DFT results

Calculations on a sulfur atom occupying an arsenic lattice site (S_As) in ordered GaAs0.25Sb0.75 (R3m) (1 in 4) with PBE yield a density of states within about 0.4 eV of the Fermi energy of 0.096 states/eV per atom. With PBEsol, we obtain for a neutral Mn vacancy in Mn2OS (R-3m) (28-atom cell) (remark: not the ground state) a density of states within about 0.4 eV of the Fermi energy of 0.545 states/eV per atom, a spin polarization around the Fermi energy of -3.07 %, a total spin magnetic moment of the cell of 52.68 μ_B and a maximum spin magnetic moment on a single atom of 3.870 μ_B. With PBE, we obtain for neutral hydrogen in an interstitial position (H_i) in MoAl5 (P6322) (36-atom cell) a density of states within about 0.4 eV of the Fermi energy of 0.210 states/eV per atom. With PBE, we obtain for a sulfur atom occupying a germanium lattice site (S_Ge) (next to 1 Ge and 3 Sn) in SnSi2Ge3 (P3m1) (1 in 12) a density of states within about 0.4 eV of the Fermi energy of 0.224 states/eV per atom. With PBE, we obtain for a sulfur atom occupying a bismuth lattice site (S_Bi) in Ca3TiCBi2 (P-6m2) (1 in 8) a density of states within about 0.4 eV of the Fermi energy of 0.667 states/eV per atom. With LDA, we obtain for MoW2VS8 (Pmm2) a density of states within about 0.4 eV of the Fermi energy of 0.233 states/eV per atom. With LDA, we obtain for TaNb5W6 (Cm) a density of states within about 0.4 eV of the Fermi energy of 0.616 states/eV per atom and an alloy formation enthalpy from the Amm2 parent compounds NbW and TaW of 0.477 meV per atom. Calculations on a neutral O vacancy (next to 2 Ru) in Sr2TiRuO6 (P4/mmm) (30-atom cell) with PBE yield a density of states within about 0.4 eV of the Fermi energy of 0.523 states/eV per atom.